Q: What does SevenNet-l3i5+D3(BJ) (machine-learned potential) give for CBr3F3Ge (space group C2/m)?
A: The formation energy is -1.20 eV per atom.